DFT results

Formula & Symmetry & System & Theory & Remark & Ionization energy [eV] \\
\hline
Ag$_{2}$BeGeSe$_{4}$ & #121 & (102) surface plane & r2SCAN+rVV10 & - & 5.45 \\
Cu$_{2}$HgSnSe$_{2}$S$_{2}$ & #5 & (100) surface plane & r2SCAN & - & 5.05 \\
BiInTeO$_{6}$ & #163 & (0001) surface plane & r2SCAN & - & 5.91 \\
CuSbP$_{2}$Te$_{6}$ & #148 & (0001) surface plane & r2SCAN+rVV10 & - & 5.34 \\
PtSe & #84 & (121) surface plane & r2SCAN+rVV10 & - & 5.58 \\
ErPaO4 & P4/mmm & (101) surface & r2SCAN & 4f levels left out & 6.53 \\
BiCuOS & P4/nmm & (102) surface & r2SCAN+rVV10 & - & 4.10 \\
SbAs$_{3}$Te$_{6}$ & #11 & (10$\bar{2}$) surface plane & r2SCAN+rVV10 & - & 4.81 \\
Cu$_{3}$VSe$_{2}$S$_{2}$ & #35 & (110) surface plane & r2SCAN & - & 4.52 \\
Tl$_{6}$Te$_{3}$S & #12 & (001) surface plane & r2SCAN & - & 4.15 \\
ThSiO$_{4}$ & #141 & (100) surface plane & r2SCAN & - & 7.13 \\
AlTeI & #58 & (010) surface plane & r2SCAN+rVV10 & - & 6.16 \\
KLiO & #64 & (100) surface plane & r2SCAN & - & 1.80 \\
TaMoO5 & C2/c & (11-2) surface & r2SCAN+U+rVV10 & - & 7.05 \\
Mg3V2O8 & Cmce & (130) surface & r2SCAN & - & 7.67 \\
InAsSe & P21/m & (100) surface & r2SCAN+rVV10 & - & 5.40 \\
CaGeO3 & Cmcm & (130) surface & r2SCAN & - & 4.83 \\
KGeIO$_{6}$ & #149 & (0001) surface plane & r2SCAN & - & 5.45 \\
Zn$_{2}$SnGeN$_{4}$ & #31 & (010) surface plane & r2SCAN & - & 5.46 \\
Ba2LaBiO6 & C2/m & (010) surface & r2SCAN+rVV10 & - & 4.55 \\
GaCrTe3 & R-3 & (0001) surface & r2SCAN+rVV10 & - & 5.18 \\
Ca$_{3}$Al$_{2}$N$_{4}$ & #19 & (011) surface plane & r2SCAN & - & 3.04 \\
Ag$_{3}$CuS$_{2}$ & #88 & (100) surface plane & r2SCAN & - & 5.25 \\
Ge3Sb4O12 & I-43d & (110) surface & r2SCAN & - & 6.41 \\
strontianite (SrCO3) & Pnma & (101) surface & r2SCAN+rVV10 & - & 5.55 \\
Ga$_{2}$Sn$_{2}$S$_{5}$ & #33 & (100) surface plane & r2SCAN & - & 5.30 \\
Ba$_{3}$Ir(CN)$_{3}$ & #176 & (10$\bar{1}$0) surface plane & r2SCAN & - & 1.97 \\
B4 MgSe & - & (10$\bar{1}$0) surface plane & r2SCAN & - & 6.42 \\
AgCd$_{2}$AlS$_{4}$ & #31 & (110) surface plane & r2SCAN+rVV10 & - & 6.20 \\
LiTaWO6 & P-421m & (001) surface & r2SCAN+rVV10 & - & 6.85 \\
Ba$_{3}$ZnO$_{4}$ & #167 & (0001) surface plane & r2SCAN & - & 3.24 \\
Sr$_{4}$RuO$_{6}$ & #167 & (11$\bar{2}$0) surface plane & r2SCAN & - & 2.18 \\